Computed values

SrCa (P4/mmm)
functional: SevenNet-0 (machine-learned potential)
lowest optical phonon at the zone centre (negative if imaginary): 78.77 cm⁻¹

Hf2ZrS6 (R-3), +2% biaxial strain in the (0001) plane
functional: SevenNet-0+D3(BJ) (machine-learned potential)
lowest optical phonon at the zone centre (negative if imaginary): 62.26 cm⁻¹

Sr4RhNbO8 (C2/m)
functional: MACE-MPA-0 (machine-learned potential)
lowest optical phonon at the zone centre (negative if imaginary): 56.43 cm⁻¹

BaSrTa$_{2}$O$_{6}$ (Amm2)
functional: MACE-MPA-0 (machine-learned potential)
lowest optical phonon at the zone centre (negative if imaginary): 65.57 cm⁻¹

rock-salt HfC (Fm-3m), -2% uniaxial strain along [001]
functional: DFT-PBEsol
lowest optical phonon at the zone centre (negative if imaginary): 435.4 cm⁻¹

C11b NbSi$_{2}$ (I4/mmm), +1% equibiaxial strain in (001)
functional: DFT-PBE
lowest optical phonon at the zone centre (negative if imaginary): 258.5 cm⁻¹

hexagonal-diamond Ge (P63/mmc), -2.4% biaxial strain in the (0001) plane
functional: DFT-PBE
lowest optical phonon at the zone centre (negative if imaginary): 51.65 cm⁻¹

In4TeSe2S (P3m1)
functional: PET-MAD-S 1.6+D3(BJ) (machine-learned potential)
lowest optical phonon at the zone centre (negative if imaginary): 19.68 cm⁻¹

LaScIn$_{2}$O$_{6}$ (R32)
functional: DFT-PBEsol
lowest optical phonon at the zone centre (negative if imaginary): -233.8 cm⁻¹

KLiTa2O6 (R3), +1.5% biaxial strain in the (0001) plane
functional: DFT-PBEsol
lowest optical phonon at the zone centre (negative if imaginary): -32.41 cm⁻¹
mean electronic relative permittivity: 5.016
long-wavelength refractive index (mean over directions): 2.240
birefringence (extraordinary less ordinary index): -0.065

Ga$_{2}$SiTe (P3m1), +2% (0001) biaxial strain, out-of-plane dimension fixed
functional: DFT (LDA)
lowest optical phonon at the zone centre (negative if imaginary): 44.44 cm⁻¹

BaRu$_{2}$Bi$_{2}$ (I4/mmm)
functional: MACE-MPA-0 (machine-learned potential)
lowest optical phonon at the zone centre (negative if imaginary): 57.67 cm⁻¹